First-principles data

The reaction [C6H5N]H* + Ru(EtCp)2 → [C6H5N]Ru(EtCp)* + EtCpH (Ru(EtCp)2 = bis(ethylcyclopentadienyl)ruthenium) at a full inhibitor layer of aniline (bound by aniline + OH* → C6H6N* + H2O; 4.6 per nm²) on hydroxylated monoclinic HfO2(-111) surface with 2.3 terminal and 2.3 bridging OH groups per nm² (1.31 nm² periodic slab, gas held at 10 Pa) was studied in transition-state theory on HSE06-D3(BJ)//r²SCAN+rVV10 (remark: not checked against measurements; from a constrained structure, not a true saddle; with estimated vibrations), where its Arrhenius activation energy Ea with the adsorbed state as initial state, T = 250 °C equals 10.55 eV, its log10 of the rate constant from the adsorbed state in s⁻¹ at 250 °C equals -88.5 and its log10 of the fraction of impinging molecules that react at 250 °C equals -101.5.

The reaction Zr(NMe2)4 → C8H23N4Zr* + H* (by C-H scission; Zr(NMe2)4 = tetrakis(dimethylamido)zirconium) at a full inhibitor layer of butanethiol (bound by BuSH → C4H9S* + ½ H2; 6.1 per nm²), less one molecule per cell, on bare W(110) (1.48 nm² cell, gas at 10 Pa) was studied in transition-state theory on optB88-vdW//r²SCAN+rVV10 (remark: not checked against measurements; from a constrained structure, not a true saddle; the reference layer relaxed to a lower form; with estimated vibrations), where its Arrhenius activation energy Ea with the adsorbed state as initial state, T = 250 °C equals 4.15 eV, its log10 of the rate constant from the adsorbed state in s⁻¹ at 250 °C equals -32.0 and its log10 of the fraction of impinging molecules that react at 250 °C equals -43.4.

The reaction O-H* + NiCp2 → O-Ni(C5H5)* + CpH (NiCp2 = bis(cyclopentadienyl)nickel) at a full inhibitor layer of (dimethylamino)trimethylsilane (bound by SiMe3(NMe2) + H* → SiC3H9* + C2H7N; 0.7 per nm²) on methylated amorphous SiO2 as a model for SiOCH, with 2.8 Si–CH3 nm⁻² and 1.4 OH nm⁻² (1.45 nm² periodic slab, gas held at 10 Pa) was studied in transition-state theory on optB88-vdW//r²SCAN+rVV10 (remark: not checked against measurements; one patch of a glass that a learned potential made; the slab may have a lower form; with estimated vibrations), where its Arrhenius activation energy Ea with the adsorbed state as initial state, T = 250 °C equals 1.10 eV, its log10 of the rate constant from the adsorbed state in s⁻¹ at 250 °C equals 1.2, its log10 of the reverse rate constant in s⁻¹ at 250 °C equals 6.2, its Arrhenius desorption energy E_des of the gaseous product, T = 250 °C equals 0.82 eV, its log10 k_des (k_des in s⁻¹) for the gaseous product at 250 °C equals 8.9 and its log10 of the fraction of impinging molecules that react at 250 °C equals -8.8.

Within transition-state theory on r²SCAN+rVV10, the reaction MoCl5 → MoCl4* + Cl* at a full inhibitor layer of diethyl disulfide (bound by Et2S2 → 2 C2H5S*; 2.8 per nm²) on bare TiN(100) (1.78 nm² cell, gas at 10 Pa) (remark: not checked against measurements; from a constrained structure, not a true saddle; its electronic state is in doubt; the adsorbed precursor is ionized, so this holds only at about one per cell; the top may be a constrained point on the way into the layer; with estimated vibrations) is found to have an Arrhenius activation energy Ea with the adsorbed state as initial state, T = 400 °C of 0.57 eV, a log10 of the pre-exponential factor for the reaction from the adsorbed state in s⁻¹ at 400 °C of 12.2, a log10 of the rate constant from the adsorbed state in s⁻¹ at 400 °C of 7.9 and a base-10 logarithm of the per-site forward rate in s⁻¹ at 400 °C, assuming no reverse reaction of 4.1.

The reaction Ru(EtCp)2 → C14H17Ru* + H* (by C-H scission; Ru(EtCp)2 = bis(ethylcyclopentadienyl)ruthenium) at a full inhibitor layer of pinacolborane (bound by HBpin → BC6H12O2* + ½ H2; 2.5 per nm²) on bare Ru(0001) (1.57 nm² cell, gas at 10 Pa) was studied in transition-state theory on rev-vdW-DF2//r²SCAN+rVV10 (remark: not checked against measurements; with estimated vibrations), where its Arrhenius activation energy Ea with the adsorbed state as initial state, T = 250 °C equals 1.69 eV, its log10 of the rate constant from the adsorbed state in s⁻¹ at 250 °C equals -3.4, its log10 of the reverse rate constant in s⁻¹ at 250 °C equals 7.3 and its log10 of the fraction of impinging molecules that react at 250 °C equals -17.4.

The reaction [C6H5S]* + HfCl4 → Cl* + [C6H5S]HfCl3 at a full inhibitor layer of benzenethiol (bound by PhSH → C6H5S* + ½ H2; 5.4 per nm²) on clean (111) facet of Cu (1.48 nm² periodic slab, gas held at 10 Pa) was studied in transition-state theory on rev-vdW-DF2//r²SCAN+rVV10 (remark: not checked against measurements; from a constrained structure, not a true saddle; the top may be a constrained point on the way into the layer; with estimated vibrations), where its Arrhenius activation energy Ea with the adsorbed state as initial state, T = 250 °C equals 1.25 eV, its log10 of the rate constant from the adsorbed state in s⁻¹ at 250 °C equals 0.7, its log10 of the reverse rate constant in s⁻¹ at 250 °C equals 7.2 and its log10 of the fraction of impinging molecules that react at 250 °C equals -13.7.

The reaction Ru(chd)(CO)3 → C9H7O3Ru* + H* (by C-H scission, on the surface's metal atoms; Ru(chd)(CO)3 = tricarbonyl(1,3-cyclohexadiene)ruthenium) on clean distorted cubic-phase TaN(100) (1.54 nm² periodic slab, gas held at 10 Pa) was studied in transition-state theory on rev-vdW-DF2//r²SCAN+rVV10 (remark: this method missed its lab check on sticking probabilities; a structure isn't fully relaxed; its electronic state is in doubt; other bonds change too; the ideal slab's distortion is peculiar to this cell), where its Arrhenius activation energy Ea with the adsorbed state as initial state, T = 250 °C equals 1.11 eV, its log10 of the rate constant from the adsorbed state in s⁻¹ at 250 °C equals 2.5, its log10 of the reverse rate constant in s⁻¹ at 250 °C equals 3.5 and its log10 of the fraction of impinging molecules that react at 250 °C equals 0.0.

Within transition-state theory on rev-vdW-DF2//r²SCAN+rVV10, the reaction Ru(EtCp)(dmpd) → RuC14H20* (in which its Ru-C bond parts; Ru(EtCp)(dmpd) = (2,4-dimethylpentadienyl)(ethylcyclopentadienyl)ruthenium) on amorphous MoO3 surface bearing 4.1 OH groups per square nanometer, a model of the native oxide on Mo metal (1.46 nm² periodic slab, gas held at 10 Pa) (remark: this method missed its lab check on sticking probabilities; a spin crossing wasn't calculated; an approximate top, which may be no true saddle; an electron probably moves on adsorption; its electronic state is in doubt; one patch of a glass that a learned potential made; the adsorbed molecule is an ion; the path was followed in a higher electronic state; with estimated vibrations) is found to have an Arrhenius activation energy Ea with the adsorbed state as initial state, T = 250 °C of 0.74 eV, a log10 of the rate constant from the adsorbed state in s⁻¹ at 250 °C of 5.2 and a base-10 logarithm of the per-site forward rate in s⁻¹ at 250 °C, assuming no reverse reaction of 3.2.

The reaction N-H* + HfCl4 → N-HfCl3* + HCl at a full inhibitor layer of phenol (bound by phenol → C6H5O* + H*; 1.7 per nm²), less one molecule per cell, on non-crystalline Si3N4 with 4.3 surface NH2 and 4.3 surface NH per square nanometer (1.16 nm² periodic slab, gas held at 10 Pa) was studied in transition-state theory on optB88-vdW//r²SCAN+rVV10 (remark: not checked against measurements; its edge-sharing tetrahedra may be unusually reactive; one patch of a glass that a learned potential made; the slab has a lower form; with estimated vibrations), where its Arrhenius activation energy Ea with the adsorbed state as initial state, T = 250 °C equals 0.35 eV, its log10 of the rate constant from the adsorbed state in s⁻¹ at 250 °C equals 9.8 and its log10 of the fraction of impinging molecules that react at 250 °C equals 0.0.